First-principles data

PBEsol gives Au grain-boundary self-diffusion along the Σ9(221)[1-10] symmetric tilt boundary of fcc Au (remark: the same calculation in r2SCAN missed its lab check) an activation energy including any defect formation (along [1-10]) of 0.85 eV, an activation energy including any defect formation (along [11-4]) of 0.91 eV and an activation energy in the easiest direction minus the bulk's of -0.43 eV. r²SCAN on r²SCAN+rVV10 geometries gives a C atom (bonded to 3 H and N; one of 6 alike) of intact adsorbed SiH(NMe2)3 on bare amorphous InGaZnO4 (coverage 0.86 per nm²) (remark: one small patch, and a learned potential made the glass; at best metastable, as a reacted form is lower; a bond of the surface opens) a Bader charge of C (ground state) of 0.30 e, a Bader charge of C (with the core hole, counting its charge) of -0.80 e, an adsorbate's gain of Bader electrons with the core hole (which overstates the charge transfer) of 0.15 and a range of the initial-state C 1s shifts over the like atoms (highest less lowest) of 0.69 eV. r²SCAN+rVV10 predicts that Y-substituted wurtzite GaN (16.7% cation-site substitution) ((0001) layer under equibiaxial strain of 0%, one Ga40Y8N48 special quasi-random cell, domain-wall-free polarity inversion through the h-BN-like layered structure) (remark: this method missed its lab check; real films switch at far lower fields) has an intrinsic coercive field from the path's steepest slope (forward) of 36.9 MV/cm and an intrinsic coercive field from the path's steepest slope (backward) of 37.0 MV/cm. HSE06 on r²SCAN+rVV10 geometries gives B-doped layered hexagonal GaN (8.33% of cation sites, layers held flat) (+1% biaxial strain relative to the wurtzite phase's (0001) plane, one Ga44B4N48 SQS cell) (remark: not checked against measurements) a highest filled level relative to the wurtzite film's (aligned at the anions) of -0.02 eV and a lowest empty level relative to the wurtzite film's (aligned at the anions) of 0.01 eV. HSE06 predicts that an oxygen vacancy in a TaN(001)/a-HfO2/TaN(001) electrode stack (interface 1, a-HfO2 side, 7.7 Å from the electrode's surface plane, site bonded to 4 Hf, 8.0×10¹³ /cm²) (remark: one site in one model; only metastable here; not checked against measurements) has a formation energy at the electrode's Fermi level (against O2 molecules) of 6.26 eV, a scavenging energy to move this site's O into the electrode (negative if favourable) (between the electrode's inner atoms) of 5.73 eV, a scavenging energy to move this site's O into the electrode (negative if favourable) (in a vacancy of N that the electrode already has) of 4.73 eV and an energy to move this site's O to the nearer interface (negative if favourable) of 1.22 eV. DD-RSH-CAM gives the Ni interstitial in ZnTe (remark: the guest may have taken a host atom's site; this charge state isn't settled) a distance from the Ni atom to its nearest neighbour, Zn (charge -1) of 2.46 Å. r²SCAN+rVV10 predicts that polar orthorhombic (Pca21) ZrO2 with Sn on 6.25% of the cation sites and uncompensated vacancies on 3.12% of the O sites (stress-free, one quasi-random Zr30Sn2O62 cell, uniform polarization reversal with the polar and spacer layers swapping roles) has a volume per cation site (at the transition state) of 34.28 Å³ and a calculated band gap (at the transition state) of 2.76 eV. B2GP-PLYP-D3(BJ)//ωB97X-D3(BJ) gives gaseous BMe2I (name: iododimethylborane) a vertical ionization energy of 9.28 eV and an adiabatic ionization energy of 9.10 eV. r²SCAN+rVV10 predicts that a short-circuited SrRuO3/PbTiO3/SrRuO3 (001) capacitor with a tetragonal P4mm film and SrO-terminated electrodes (17 cation planes thick, ending in TiO2, cubic perovskite SrRuO3 strained to fit the film, abrupt single-domain model, with Sn in place of all the outermost cations at its top interface, polarized away from the top interface, planes counted from the interface that the polarization points away from) (remark: not checked against measurements) has a density of states at the Fermi level in cation plane 1 of 0.0047 per eV per cation, a density of states at the Fermi level in cation plane 2 of 0.00062 per eV per cation, a density of states at the Fermi level in cation plane 3 of 0.00059 per eV per cation, a density of states at the Fermi level in cation plane 4 of 1.2e-05 per eV per cation, a density of states at the Fermi level in cation plane 5 of 4e-05 per eV per cation and a density of states at the Fermi level in cation plane 6 of 9.6e-07 per eV per cation. PBEsol gives polar orthorhombic (Pca21) HfO2 with La on 6.25% of the cation sites and F on 3.12% of the anion sites (no applied stress, one SQS realization with cell contents Hf30La2O62F2) (remark: not checked against measurements) a mean optical permittivity of 5.05. r²SCAN+rVV10 predicts that monoclinic P21/c Hf0.5Zr0.5O2 with 9.38% anion-site N doping and 4.69% of O sites vacant for charge compensation (no applied stress, one SQS realization with cell contents Hf16Zr16O55N6) has an effective coordination number of N of 3.7 and a mean bond length of N of 2.129 Å. r²SCAN predicts that a vacancy of N in beta-Si3N4 in P63/m (charge +3, on the N site with 3 Si at 1.73 Å, atom: N with 3 Si at 1.66 to 1.77 Å, 2.8 Å from the defect) has a Bader charge of N (ground state) of -2.29 e and a change in the Bader charge of N (from the perfect crystal) of 0.02 e. RPBE gives sigma-9 (221)[1-10] symmetric tilt grain boundary in bcc Mo containing C (solute coverage of one atom per 0.89 nm²) (remark: the same calculation in r2SCAN missed its lab check) a segregation energy from an interstitial site in bulk Mo (negative if bound) (most stable site) of -2.04 eV. r²SCAN with a full core hole predicts that an O atom (neighbours Ga at 1.92 Å (which has 4 O), Ga at 1.98 Å (4 O), Zn at 2.06 Å (4 O), Zn at 2.09 Å (4 O); 1.46 Å from the defect) at an O vacancy (charge +2; the missing O was bonded to 1 In, 1 Ga and 2 Zn; nearest metals Zn at 1.7 Å, Zn at 2.1 Å, Ga at 2.3 Å, In at 2.7 Å and Zn at 3.1 Å) in amorphous mixed oxide of indium, gallium and zinc in the atomic proportions 1:1:4 (smeared by 1 eV, energy axis anchored to the peak position measured for ZnO) (remark: such values missed their lab check; a learned potential made the glass) has an onset of the O K-edge absorption (where the cross-section reaches 0.25 Mb) of 533.11 eV, a centroid of the O K-edge absorption (over 528 to 548 eV) of 538.21 eV and a peak energy of the O K-edge absorption (the only peak) of 534.9 eV. r²SCAN predicts that a N vacancy in GaN (ground-state configuration in each charge state) (remark: not checked against measurements) has a lowest principal value of the elastic dipole (positive if it expands the crystal) (charge +1, Fermi level at the valence band top) of -2.5 eV, a middle principal value of the elastic dipole (positive if it expands the crystal) (charge +1, Fermi level at the valence band top) of -0.2 eV and a highest principal value of the elastic dipole (positive if it expands the crystal) (charge +1, Fermi level at the valence band top) of -0.2 eV. ωB97X-D3(BJ) predicts that gaseous AlMe2(OPh) (name: dimethyl(phenoxo)aluminium) has a Al-C distance (center to ligand) of 1.944 Å, a Al-O distance of 1.716 Å, a C-Al-C angle of 126 degrees, a smallest C-Al-O angle of 115 degrees and a largest C-Al-O angle of 119 degrees. CCSD(T)//ωB97X-D3(BJ) predicts that the gas-phase dissociation c-C4H7F → C4H7 (SMILES [CH]1CCC1) + F (parent molecule: fluorocyclobutane) (remark: not checked against measurements) has a bond dissociation energy at 0 K of 4.96 eV. r²SCAN+rVV10 gives BCl3 adsorbed on amorphous SiO2 functionalized with Si-CH3 groups at 4.1 per nm² (molecular adsorption, coverage 0.69 nm⁻²) (remark: not checked against measurements; one small patch, and a learned potential made the glass; at best metastable, as a reacted form is lower in r2SCAN+rVV10) an adsorption energy (negative if bound) of -0.43 eV. PBEsol ΔSCF on r²SCAN+rVV10 geometries predicts that a Ge atom (in Cl2Ge; bonded to 2 Cl, and to Ni of the surface) of reacted GeCl4 (split into Cl3Ge (on Ni and Si) and Cl (on Si)) on clean (010)-oriented NiSi surface (Pnma convention, b shorter than a and c) (adsorbate coverage of 0.89 per nm²) (remark: not checked against measurements; the thin slab distorts; the surface is metastable, as it has a lower form; a 3p hole stands in for the 3d one; other products may be lower) has a core-level Ge 3d5/2 binding-energy shift (relative to Ge bonded to 4 Cl in gaseous GeCl4, after adding the adsorbate-free surface's work function) of -4.11 eV. ωB97X-D3(BJ) gives gaseous AlHBr⁺ (singlet, cation of: bromohydridoaluminium) a Hirshfeld charge on the Al atom of 0.95 e, a Hirshfeld charge on the H atom of -0.02 e and a Hirshfeld charge on the Br atom of 0.08 e. HSE06 predicts that one N atom replacing one O atom in amorphous In-Ga-Zn oxide (In:Ga:Zn atomic ratio 2:3:1) (at an O site with original bond lengths of 1.85 and 2.02 Å (Ga–O) and 2.09 Å (In–O)) (remark: a learned potential made the glass; not checked against measurements, and a related check on crystals missed; one site in one model; includes a lasting rearrangement of the glass) has a reaction energy of filling the O vacancy (negative if favourable) (from ½N2, charge 0 when empty and -1 when filled, Fermi level at the conduction band minimum) of 0.96 eV and a reaction energy of filling the O vacancy (negative if favourable) (from ½N2, charge +2 when empty and -1 when filled, Fermi level at the conduction band minimum) of 1.28 eV. B2GP-PLYP-D3(BJ)//ωB97X-D3(BJ) gives gaseous Ge(SiCl3)Cl3 (name: trichloro(trichlorosilyl)germane) a vertical ionization energy of 10.64 eV. HSE06 gives an O-O dimer formed by self-trapped holes (peroxide, defect charge +2) in an amorphous oxide with cation ratio In:Ga:Zn = 1:4:1 (within a few Å of a VBM O site (initial bond lengths: O–Ga 1.82 and 1.91 Å, O–In 2.10 Å), EF = E_CBM, vs. pristine film) (remark: a learned potential made the glass; not checked against measurements, and a related check on crystals missed; one site in one model; includes a lasting rearrangement of the glass) a formation energy (charge +2) of 3.91 eV. r²SCAN+rVV10 predicts that Er-doped tetragonal (P42/nmc) ZrO2 with Er on 6.25% of cation sites and compensating vacancies on 1.56% of O sites (film constrained in plane to the (111) net of the polar phase, biaxially strained by -2%, own lowest-energy orientation, alloy modeled by one Zr30Er2O63 SQS) has a mean Bader charge of Er of 2.23 e, a mean Bader charge of Zr of 2.69 e and a mean Bader charge of O of -1.35 e. PBEsol predicts that tetragonal Ni3P in I-4 (geometry optimized at the r²SCAN level) has a mean Fermi velocity of 2.39 ×10⁵ m/s. r²SCAN+rVV10 gives Ba-doped tetragonal (P42/nmc) Hf0.5Zr0.5O2 with Ba on 3.12% of cation sites and compensating vacancies on 1.56% of O sites (film constrained in plane to the (001) net of the polar phase, biaxially strained by +1%, own lowest-energy orientation, alloy modeled by one Zr16Hf15BaO63 SQS) (remark: the tetragonal cell is distorted, and is tetragonal only on average) a mean Bader charge of Ba of 1.56 e, a mean Bader charge of Hf of 2.72 e, a mean Bader charge of Zr of 2.69 e and a mean Bader charge of O of -1.36 e. r²SCAN+rVV10 gives a slab model of the tetragonal Hf0.5Zr0.5O2 (112) surface (P42/nmc, free-standing, 8 cation layers) (hkl relative to a 3.6 Å × 3.6 Å × 5.2 Å cell, alternating Hf and Zr cation planes, unpassivated) (remark: not checked against measurements; the film left that phase as it relaxed, and what it became depends on the search; the k-mesh can miss a band edge) an ionisation energy (mean of both faces) of 5.84 eV, an electron affinity (mean of both faces) of 1.82 eV and a calculated band gap (counting any surface states) of 4.02 eV. r²SCAN on PBEsol geometries gives carbon atoms randomly occupying silicon lattice sites in cubic CoSi2 in Fm-3m (Si-site fraction 18%, overall site fraction 12.1/100) (remark: the lattice partly rebuilt itself on relaxing; not fully relaxed) a density of states at the Fermi level of 0.27 states/(eV atom). transition-state theory on optB88-vdW//r²SCAN+rVV10 predicts that the reaction O-H* + SiMe(NMe2)3 → O-SiMe(NMe2)2* + HNMe2 (SiMe(NMe2)3 = tris(dimethylamino)(methyl)silane) on amorphous HfO2 film surface with an areal OH density of 6.7/nm² (1.19 nm² periodic slab, gas held at 10 Pa) (remark: r2SCAN+rVV10 missed its lab check on sticking probabilities; one patch of a glass that a learned potential made) has a log10 of the net rate per site in s⁻¹, ignoring competing reactions (150 °C) of -2.9, a log10 of the net rate per site in s⁻¹, ignoring competing reactions (250 °C) of -3.1, a log10 of the net rate per site in s⁻¹, ignoring competing reactions (350 °C) of -3.3 and a log10 of the net rate per site in s⁻¹, ignoring competing reactions (450 °C) of -3.4. r²SCAN predicts that Al-site P at the commensurate NiAl(110)/3C-SiC(111) heterointerface, Si-terminated on the SiC side (substituting on the most compressed Al site, one solute atom per 1.16 nm², matched at 10:14 surface cells, rotated by 10.9°, SiC strained by 1.4% and -0.6%) (remark: not checked against measurements; an idealized interface, with no sites tried inside the SiC) has a segregation energy from a substitutional site in bulk NiAl (negative if bound) of -0.23 eV. PBEsol (partly with r²SCAN force constants) + T-matrix and Boltzmann transport predicts that Zr on C's site in C in Fd-3m (neutral, 1e20 defects/cm³, 300 K, relaxation-time approximation) (remark: the same calculation in r2SCAN missed its lab check; from a small supercell, whose images affect the defect strongly) has a phonon frequency (below which 50% of the heat is carried) of 10 THz and a phonon mean free path (below which 50% of the heat is carried) of 150 nm. PBEsol gives (Y, H) co-doped anatase TiO2 (2 Y_Ti + 2 H_i in 8 f.u.) (most stable arrangement identified, P1 cell fully relaxed at 0 GPa, ideal anatase axis convention with a ≤ b) (remark: not checked against measurements; the anatase cell is partly reconstructed; includes local shifts around the defects) a mean polar displacement of Ti along a of 0.017 Å, a mean polar displacement of Ti along b of 0.023 Å, a mean polar displacement of Ti along c of 0.051 Å and an ionic polarization from formal charges of 9.6 μC/cm².